When a Ga atom (bonded to 4 O; 3.63 Å from the defect) (the lower in coupling of 2 such) at an O vacancy holding one H (charge -1; as H on metal; the missing O was bonded to 3 Ga; nearest metals Ga at 1.6 Å, Ga at 1.8 Å, Ga at 2.5 Å, Ga at 3.4 Å and Ga at 3.6 Å) in amorphous In-Ga-O with In:Ga = 1:5 is calculated with LAK on r2SCAN geometries (remark: such values missed their lab check; a learned potential made the glass; metals trap two of the electrons, and in HSE06 such forms are almost never as stable as charge +1), the quadrupole coupling C_Q of ⁷¹Ga is 23.1 MHz.
We ran r2SCAN with semicore states on a Ga atom (bonded to 5 O at 1.87 to 2.15 Å) in amorphous multicomponent oxide with In, Ga and Zn cations in a mole ratio of 2:3:1 (quenched structure 7, no defects) (remark: such values missed their lab check; a learned potential made the glass) and found that its quadrupole coupling C_Q of ⁷¹Ga is 32.3 MHz.
We ran HSE06 on r2SCAN geometries on a Ga atom (neighbours O at 1.82, 1.87 and 1.94 Å; H at 1.57 Å; nearest metal Ga at 3.14 Å; 1.57 Å from the defect) at an O vacancy holding two H (charge +2; as one H on metal and a hydroxyl; the missing O was bonded to 2 Ga and 1 Zn; nearest metals Ga at 1.9 Å, Ga at 2.2 Å, Zn at 2.6 Å, Ga at 3.0 Å and Ga at 3.6 Å) in amorphous multicomponent oxide with In, Ga and Zn cations in a mole ratio of 1:4:1 (remark: such values missed their lab check; a learned potential made the glass; the sign means little, as η is near 1) and found that its quadrupole coupling C_Q of ⁷¹Ga is -23.6 MHz and its field-gradient asymmetry η is 0.91.
When a Ga atom (bonded to 4 O; 3.78 Å from the defect) at an O vacancy (charge 0; the missing O was bonded to 1 Ga and 2 Zn; nearest metals Ga at 1.4 Å, Zn at 1.5 Å, Zn at 1.8 Å, Ga at 3.3 Å and Ga at 3.4 Å) in amorphous Ga-Zn oxide (Ga:Zn = 1:1) is calculated with r²SCAN (remark: such values missed their lab check; a learned potential made the glass), the quadrupole coupling C_Q of ⁷¹Ga is -16.4 MHz and the field-gradient asymmetry η is 0.21.